DFT results

monoclinic HfO2 [P21/c], Si on Hf's site next to W on Hf's site, net spin 0 μB at charge +2 and 1 μB at charge +1 by HSE06 (remark: such values missed their lab check) → emission width at 0 K (electron capture at charge +2) 0.55 eV
silicon-I, substitutional aluminum paired with substitutional aluminum, N↑ − N↓ equivalent to 0 μB at q = 0 and 1 μB at q = -1 by r2SCAN (remark: such values missed their lab check) → emission width at 0 K (electron capture at charge 0) 0.18 eV
cubic indium(III) oxide, vacancy on the oxygen sublattice paired with a nitrogen-on-oxygen substitution, spin magnetic moments of 0 and 1 μB in charge states +3 and +2, respectively, metastable in charge state +2 by HSE06 (remark: one charge is never the lowest (negative U); the pair isn't bound at some charges; depends on the cell's size; the host also self-traps holes; such values missed their lab check) → emission width at 0 K (hole capture at charge +2) 0.34 eV
α-Al2O3 [R-3c], As on Al's site, net spin 1 μB at charge +1 and 0 μB at charge 0 by r2SCAN (remark: one charge is never the lowest (negative U); such values missed their lab check) → emission width at 0 K (electron capture at charge +1) 0.83 eV, emission width at 0 K (hole capture at charge 0) 0.71 eV
hexagonal lanthana [P-3m1, #164], titanium-on-lanthanum substitution, N↑ − N↓ equivalent to 0 μB at q = -1 and 1 μB at q = -2 by HSE06 (remark: the spin is unsure; a lower electronic state was found; the host also self-traps holes; such values missed their lab check) → emission width at 0 K (hole capture at charge -2) 0.45 eV
anatase TiO2 [I41/amd], vanadium (V, which isn't a vacancy) on Ti's site, net spin 1 μB at charge 0 and 2 μB at charge -1 by DD-r2SCAN (remark: the host also self-traps holes; such values missed their lab check) → emission width at 0 K (hole capture at charge -1) 0.55 eV
diamond (carbon), beryllium–vacancy pair, N↑ − N↓ equivalent to 2 μB at q = -2 and 1 μB at q = -3 by HSE06 (remark: an unsure charge correction; such values missed their lab check) → emission width at 0 K (hole capture at charge -3) 0.19 eV
4H-silicon carbide [P6_3mc, #186], vacancy on the silicon sublattice paired with a nitrogen-on-carbon substitution, hexagonal C site plus cubic (k) Si site, M(q = 0) = 1 μ_B, M(q = -1) = 2 μ_B by HSE06 (remark: may be a broken-symmetry spin state; such values missed their lab check) → emission width at 0 K (electron capture at charge 0) 0.33 eV, emission width at 0 K (hole capture at charge -1) 0.34 eV
wurtzite aluminum nitride [P6_3mc, #186], vacancy on the aluminum sublattice paired with a carbon-on-nitrogen substitution, spin magnetic moments of 0 and 1 μB in charge states -2 and -3, respectively, metastable in charge state -2 by DD-r2SCAN (remark: a lower electronic state was found; the pair isn't bound at some charges; such values missed their lab check) → emission width at 0 K (electron capture at charge -2) 0.51 eV, emission width at 0 K (hole capture at charge -3) 0.49 eV
monoclinic ZrO2 [P21/c], interstitial C, net spin 1 μB at charge +3 and 0 μB at charge +2, in a metastable form at charge +2 by HSE06 (remark: one charge is never the lowest (negative U); such values missed their lab check) → emission width at 0 K (electron capture at charge +3) 0.62 eV
zinc-blende aluminum arsenide, vacancy on the aluminum sublattice, N↑ − N↓ equivalent to 3 μB at q = 0 and 2 μB at q = -1 by HISS (remark: the spin is unsure; such values missed their lab check) → emission width at 0 K (hole capture at charge -1) 0.16 eV
α-gallium(III) nitride, zinc-on-gallium substitution paired with a lithium-on-gallium substitution, N↑ − N↓ equivalent to 2 μB at q = -1 and 1 μB at q = -2 by r2SCAN (remark: the pair isn't bound at some charges; such values missed their lab check) → emission width at 0 K (electron capture at charge -1) 0.31 eV, emission width at 0 K (hole capture at charge -2) 0.28 eV